compound; symmetry; functional; DOS within ~0.2 eV of EF [states/eV per atom]
TiSnTaS6; Cm; r²SCAN+D3(BJ); 0.286